Compound, Space group, Case, Method, Remark, Result, experimental value
O interstitial near the amorphous HfO2/amorphous SiO2 interface, -, "d = 6.0 Å from interface 1 into a-HfO2, bonding: 2 O (q = +2), 3 Hf (q = -2)", HSE06, one site in one model; this method missed its lab check, "isotropic O-17 hyperfine coupling constant of the atom with the largest spin density, charge state +1 -51.6 MHz", -
amorphous oxide with a metal composition of In:Ga:Zn = 3:2:1, -, "Zn atom (bonded to 4 O at 1.95 to 1.97 Å), defect-free, melt-quenched sample 3", r2SCAN, "such values missed their lab check; a learned potential made the glass; the sign means little, as η is near 1", nuclear quadrupole coupling constant C_Q of ⁶⁷Zn 9.7 MHz; quadrupolar asymmetry parameter ηQ 1, -
Si(110) surface with each topmost Si atom bonded to one H atom, -, "etch step Cl2(g) → Cl (on the site's neighbour Si) + Cl (on the site's own Si), with the surface's Si-Si parted (the first reaction of Cl2 near the Si-Si back bond of (*Si)(*SiH)2SiH), A_cell = 1.25 nm²", r²SCAN+rVV10, -, ΔZPE‡ (relative to the adsorbed state) 0.00 eV; change in zero-point energy from the separated reactants to the transition state 0.01 eV; zero-point vibrational energy (ZPVE) correction to the pre-reaction adsorption energy 0.01 eV; ΔZPE_rxn (separated reactants → product) 0.06 eV, -
zinc-blende GaP, F-43m, "Cd on Ga's site next to interstitial H, charge -1, spin 1/2, about C3v symmetry, nucleus: H with 1 P at 1.51 Å, part of the defect and with the most spin", HSE06, this charge is never the stable one, isotropic hyperfine constant a of the ¹H nucleus 316 MHz; ¹H anisotropic hyperfine constant b (A∥ = a + 2b) 0.90 MHz; Voronoi spin population of the atom 0.180 electrons; PAW-sphere s spin population of the atom 0.080 electrons, -
amorphous indium-gallium oxide (1:1 In:Ga), -, "O atom (bonded to 2 In and 2 Ga; 2.75 Å from the defect) at an O vacancy holding two H (charge +2; as one H on metal and a hydroxyl; the missing O was bonded to 2 In and 1 Ga; nearest metals Ga at 1.8 Å, In at 2.3 Å, In at 2.9 Å, In at 3.7 Å and Ga at 3.7 Å)", HSE06 on r²SCAN geometries, such values missed their lab check; a learned potential made the glass, NQCC C_Q for ¹⁷O -3.09 MHz, -
W, Im-3m, "(433) surface, unreconstructed, vicinal to (211)", LDA on rescaled PBEsol geometries, not checked against measurements, vacuum work function 4.38 eV, work function = 4.2 eV ((433) face)
bare anatase TiO2(101), -, "ligand transfer O* + MoF6 → O-MoF5* + F*, which hands F to a top Ti atom (originally bonded to 5 O), 1.55 nm² slab cell", HSE06-D3(BJ)//r²SCAN+rVV10, not checked against measurements, ΔE_ads before reaction (negative if bound) -0.60 eV; reaction energy with the separated reactants as the zero of energy -2.27 eV, -
wurtzite gallium mononitride, -, "Mg substituting for Ga paired with Al substituting for Ga (Mg_Ga–Al_Ga), charge -1, atom: Al with 4 N at 1.85 to 1.91 Å, part of the defect", r²SCAN ΔSCF, "such values missed their lab check, which had only other elements", ΔEB(Al 2p) relative to Al_Ga (q = 0) -0.53 eV; initial-state Al 2p binding-energy shift with respect to the Al_Ga defect with charge 0 -0.53 eV; final-state screening term in ΔEB(Al 2p) relative to Al_Ga(q = 0) 0.00 eV, -
Al(CH3)3 on Al-terminated Al3Ti(110) with 3.6 preadsorbed N(CH3)2 per nm², -, slab cell with a surface area of 1.4 nm², optB88-vdW//rev-vdW-DF2, the same calculation in rev-vdW-DF2 missed its lab check on clean surfaces; an adsorbed state may be short-lived; it may split as it lands, binding energy to the surface (negative if bound) -0.68 eV, -
bixbyite diindium trioxide, Ia-3, "Zn substituting for In paired with N substituting for O (Zn_In–N_O), charge -1, spin 1/2, on the In site with 6 O at a mean 2.19 Å, about C1 symmetry, nucleus: In with 1 N at 2.16 Å and 5 O at 2.18 to 2.24 Å, 2.16 Å from the atom with the most spin", PBEsol on HSE06 geometries, -, Voronoi spin population of the atom -0.003 electrons, -
BN, -, "recoiling B atom, hexagonal BN structure, bonded to 3 N, 192-atom cell at 0 K, at r2SCAN+rVV10's lattice, kicked along [0.82 0.18 -1 0.92], 69° from pointing at a bonded neighbour, on a line that passes 0.7 Å from the B atom 4.3 Å ahead", r²SCAN molecular dynamics, -, peak kinetic energy of the most energetic secondary recoil for a primary recoil of 24.8 eV 2.8 eV; peak kinetic energy of the most energetic secondary recoil for a primary recoil of 29.7 eV 2.6 eV; peak kinetic energy of the most energetic secondary recoil for a primary recoil of 32.6 eV 2.1 eV; peak kinetic energy of the most energetic secondary recoil for a primary recoil of 35.7 eV 2.8 eV, -
manganese adatom on aluminum (110), -, -, transition-state theory on PBEsol with r²SCAN+rVV10's prefactor, "the same calculation in r2SCAN+rVV10 missed its lab check on barriers; the adatom is metastable, as it's lower once it enters or rearranges the surface", hopping rate per path in the easiest direction at 25 °C 2100 s⁻¹; hopping rate per path in the easiest direction at 100 °C 160000 s⁻¹; hopping rate per path in the easiest direction at 250 °C 2.1e+07 s⁻¹; hopping rate per path in the easiest direction at 400 °C 3.2e+08 s⁻¹, -
"a-SiOₓ (x = 1.75, Si40O70 model)", -, "reaction Si-Si + HCl → Si-Cl + H-Si of one molecule with one Si-Si bond, single reaction site chosen for low ETS, 2.35 Å bond, first shell of attacked Si: 3 O and 1 Si, of leaving Si: 3 O and 1 Si, θ at the leaving atom = 105°, 112° and 116° relative to the bond", transition-state theory on r²SCAN+rVV10, not checked against measurements; the glass is a bond-switching model; other bonds change too; may be several orders of magnitude too high; no tunnelling or back reaction, "log₁₀ k (k in s⁻¹, from the reactant complex, 25 °C) -10.9; log₁₀ of the pseudo-first-order rate constant per bond in s⁻¹, in equilibrium with gas at 1 bar and 25 °C -11.0", -
wurtzite aluminium nitride, -, "Ga substituting for Al paired with C substituting for N (Ga_Al–C_N), most stable configuration of each charge state", HSE06, it may have changed its form; not checked against measurements, ε(+1/0) − E_VBM at -2% biaxial (001) strain 0.960 eV, -
layer of O adatoms on Co/Si-terminated CoSi2(110), -, θ_O = 9.9 atoms/nm², r²SCAN+rVV10 on rescaled rev-vdW-DF2 geometries, the same calculation in rev-vdW-DF2 missed its lab check on pure metals, "mean E_ads per O from H2O(g) with release of H2(g), negative for exothermic adsorption -1.38 eV", -
oxidative addition reaction CuI + CH3OH → CuH(CH3O)I in the gas phase, -, -, r²SCAN-D4//ωB97X-D3(BJ), "the same calculation in ωB97M-V missed its lab check on transition metals' reaction enthalpies; a species has a lower, rearranged form; a species is a high-lying triplet, not what would really form", ΔH_rxn at 298 K 114.0 kJ mol⁻¹, -
gaseous Zr(CH2Ph)Cl3, -, name: (benzyl)trichlorozirconium, G0W0@ωB97X-D3(BJ)//ωB97X-D3(BJ), not checked against measurements, "IE of occupied level 13, numbered from the top with degenerate levels merged 13.9 eV; IE of occupied level 14, numbered from the top with degenerate levels merged 14.0 eV; IE of occupied level 15, numbered from the top with degenerate levels merged 14.7 eV; IE of occupied level 16, numbered from the top with degenerate levels merged 15.2 eV; IE of occupied level 17, numbered from the top with degenerate levels merged 16.2 eV; IE of occupied level 18, numbered from the top with degenerate levels merged 17.7 eV", -
hydrolytic Si–N scission by the acid H3O⁺(aq) in a Si(NHSiH3)(OH)2-NHSiH3 cluster representing silicon nitride, -, "with 3 extra explicit water molecules and 1 M etchant, via an associative route", LC-ωPBE-D3(BJ)/SMD//B3LYP-D4, "this method missed its lab check; in ωB97M-V/SMD it lies below a neighboring minimum, so is no barrier from that side", "relative Gibbs energy of TS2 (hydrogen transfer, 25 °C, separated reactants as zero) 28.7 kJ mol⁻¹", -
"Si–O bond scission in aqueous SiF3-OSi(OH)F2, a molecular model of SiO2, by H2O with the aid of H3PO4", -, "with 3 extra explicit water molecules and 1 M etchant, via an associative route", ωB97M-V/C-PCM//B3LYP-D4, this method missed its lab check, Gibbs free energy of the product complex relative to the separated reactants at 25 °C 22.3 kJ mol⁻¹, -
"BAs:Sn (F-43m, [Sn] = 1.1×10²¹ cm⁻³, 3.12% of the B sublattice)", -, "periodic dopants in charge state q = 0, undoped lattice parameters from r2SCAN, w/o SOC", HSE06 on r²SCAN geometries, not checked against measurements, Fermi level relative to the conduction band minimum of the undoped host at the same electron concentration with a jellium background 0.308 eV, -
dinickel silicide, Pnma, "Na interstitial migration, b is the shortest and c the longest lattice vector", PBEsol on r²SCAN geometries, "not checked against measurements; the whole cell distorts, so it may depend on the cell's size", migration energy along [010] 1.28 eV; 3D migration barrier 1.70 eV; dissolution energy of Na at the rate-limiting saddle point (reference: bulk sodium) 6.92 eV, -
2H-moly disulfide, -, "C substituting for S paired with C substituting for S (C_S–C_S), 2H polytype, at the measured lattice, charge -2, D3h symmetry, local vibrational mode: the highest of 4, shared by the defect's C and C", RPBE, -, vibrational frequency in the harmonic approximation 686 cm^-1, -
neutral Si–O bond hydrolysis in Si(OSiH3)F2–OSiH3 (SiO2 cluster model) in water, -, "4 additional explicit water molecules, pure water, associative mechanism", ωB97M-V/SMD//B3LYP-D4, this method missed its lab check, "G(INT3, adduct) − G(separated reactants) at 25 °C 44.5 kJ mol⁻¹; TS4 Gibbs energy ΔG referenced to the separate reactants at 25 °C (Si–O bond rupture) 45.3 kJ mol⁻¹; Gibbs free energy of the product complex relative to the separated reactants at 25 °C 33.8 kJ mol⁻¹", -
bare Ag(111), -, "reaction ZnEt2 → ZnEt* + Et* (dissociative adsorption), 1.15 nm² cell", r²SCAN+rVV10, this method missed its lab check on barriers, activation barrier relative to the adsorbed state 0.40 eV; ETS − E(separated reactants) -0.59 eV; reverse activation energy 0.09 eV; max(Ej − Ei) over all states i and later states j of the reaction path 0.40 eV, -
elementary step CH3CH2I* ⟶ CH3CHI* + H* on an Ir(111) surface precovered with hexafluoroacetylacetonate at 1.9 nm⁻², -, "1.61 nm² cell, hfac: hexafluoroacetylacetonate", r²SCAN+rVV10//rev-vdW-DF2, the same calculation in rev-vdW-DF2 missed its lab check on clean surfaces' barriers; any barrier to entering the layer is left out, "Ea,app (from the gas-phase reactant) -0.88 eV", -
"aqueous cleavage of the Si-Ge bond of Si(OH)-Ge at a corner of a ten-atom cage cut from silicon and capped with H, as on a (111) face, with Si elsewhere (a cluster model of SiGe) by HF", -, "with 3 extra explicit water molecules and 1 M etchant, via an associative route", ωB97M-V/SMD//B3LYP-D4, "this method missed its lab check; rough, as its top isn't a saddle; ωB97M-V's barriers for Ge and SiGe are far above those from measured etch rates", "activation free energy at 25 °C (largest rise from the reactants or any earlier minimum) 64.0 kJ mol⁻¹; log10 of the reaction rate per bond in 1/s from the Eyring equation at 25 °C with 1 M etchant 1.6; log_10 of the second-order transition-state theory rate constant per bond in M⁻¹ s⁻¹ (25 °C, dilute limit) 1.6", -
OsAl, Pm-3m, -, RPBE on rescaled r²SCAN geometries, not checked against measurements, bulk Sharvin conductance per unit area in the [010] direction at 300 K 1.23 ×10¹⁵ S/m², -
a-SiO2 (1.4 free OH nm⁻²), -, "etch step (*O)3SiF + HF(g) + H2O(g) → (*O)2SiF2 + *OH + H2O(g) (HF breaking the Si-O back bond, with H2O as the proton's relay), Si center, neighbors before reaction F (1.58 Å), O (1.63 Å), O (1.63 Å) and O (1.65 Å), scission of the 1.65 Å bond, 1.45 nm² cell", HSE06-D3(BJ)//r²SCAN+rVV10, "one patch of a glass that a learned potential made; one site of one small amorphous model; other bonds change too; the surface is metastable, as it has a lower form", "calculated band gap Eg of the thin slab after reaction (surface states included, any gas-phase product removed) 6.97 eV; highest occupied eigenvalue of the reacted slab, referenced to the vacuum level, with no gas-phase products present -8.78 eV; position of the slab's lowest empty electronic level after the step and loss of any gaseous product (vacuum level set to zero) -1.81 eV", -
HfZrO4, Pc, "N on O's site next to Sc on Hf's site, polar orthorhombic phase, Hf and Zr in alternate (001) planes, charge +2, on the O site with 2 Hf at 2.04 to 2.13 Å and 1 Zr at 2.17 Å, atom: O with 1 N at 1.47 Å, 1 Sc at 2.12 Å, 1 Zr at 2.31 Å and 1 Hf at 2.64 Å, 1.5 Å from the defect", r2SCAN, -, O Bader charge q (ground state) -0.91 e; O Bader charge variation ΔQ with respect to the perfect lattice 0.41 e, -
the reaction SiHCl3* → SiHCl2* + Cl* on Ru/Si-terminated CsCl-type RuSi(110) precovered with 16.5 Ru per nm², -, 0.97 nm² cell, rev-vdW-DF2, the program warned about an electronic state; the saddle is mainly another motion than the bond's breaking; further bonds break past the saddle, "chlorine-silicon distance in the activated complex (bond being broken) 2.09 Å; abs(ν_imag) at the TS, rigid slab 109 cm^-1; total net Bader charge of the adsorbed species in the TS geometry -0.03 e; zero-point energy contribution to the forward activation barrier -0.01 eV", -
amorphous InGaZnO4 (cooled at 3 K/ps), -, "O atom (neighbours Ga at 1.79 Å (which has 3 O), In at 2.08 Å (5 O), In at 2.13 Å (6 O); 3.31 Å from the defect) at an O vacancy holding one H (charge 0; as H on metal; the missing O was bonded to 1 In, 1 Ga and 2 Zn; nearest metals Ga at 2.0 Å, In at 2.1 Å, Zn at 2.1 Å, Ga at 2.9 Å and Zn at 3.3 Å)", r2SCAN, a learned potential made the glass; this form is never the stable one in HSE06, integrated s spin density within the atom's PAW sphere 0.004 electrons; p-projected spin density integrated over the atomic PAW sphere 0.049 electrons, -
amorphous In-Ga oxide (In:Ga = 1:5), -, "Ga atom (bonded to 4 O; 2.33 Å from the defect) at interstitial H (charge +1; as a hydroxyl; nearest metals Ga at 2.3 Å, Ga at 2.5 Å, Ga at 2.6 Å, Ga at 3.0 Å and Ga at 3.2 Å)", HSE06 on r²SCAN geometries, such values missed their lab check; a learned potential made the glass, gallium-71 quadrupolar coupling C_Q -16.8 MHz, -